Calculated properties

crystal & space group & method & result \\
\hline
Sr$_3$Rh$_4$Cu$_2$ & C2/m, No. 12 & r²SCAN & elastic constant (C46) 10.1 GPa \\
FeCrSe$_4$ & C2/m, No. 12 & r2SCAN+rVV10 & elastic constant (C11) 34.4 GPa; elastic constant (C12) 33.2 GPa; elastic constant (C13) 28.8 GPa; elastic constant (C22) 113 GPa; elastic constant (C23) 19.3 GPa; elastic constant (C33) 87.5 GPa \\
(H3O)LiSO4 & Pna21 & r²SCAN & elastic constant (C11) 60.8 GPa; elastic constant (C12) 35.5 GPa; elastic constant (C13) 19.2 GPa; elastic constant (C22) 62.3 GPa; elastic constant (C23) 25.1 GPa; elastic constant (C33) 43.1 GPa \\
CaZn$_4$Ge$_2$ & P2/m, No. 10 & r²SCAN & elastic constant (C44) 18.3 GPa; elastic constant (C55) 16.9 GPa; elastic constant (C66) 22.2 GPa; elastic constant (C15) -1.0 GPa; elastic constant (C25) -0.2 GPa; elastic constant (C35) 0.2 GPa \\
Nb6RhIr & Pm-3 & r²SCAN & elastic constant (C11) 428 GPa; elastic constant (C12) 121 GPa; elastic constant (C44) 78.0 GPa \\
Ba2ReO5 & Pnma & r²SCAN & elastic constant (C44) 40.8 GPa; elastic constant (C55) 36.7 GPa; elastic constant (C66) 38.6 GPa \\
Ca$_2$FeAsO$_6$ & P4mm, No. 99 & r2SCAN+U & elastic constant (C11) 279 GPa; elastic constant (C12) 77.4 GPa; elastic constant (C13) 72.8 GPa; elastic constant (C33) 81.7 GPa; elastic constant (C44) 49.4 GPa; elastic constant (C66) 45.7 GPa \\
SmIrSi3 & I4mm & r²SCAN & elastic constant (C11) 226 GPa; elastic constant (C12) 77.7 GPa; elastic constant (C13) 94.6 GPa; elastic constant (C33) 251 GPa; elastic constant (C44) 69.9 GPa; elastic constant (C66) 59.8 GPa \\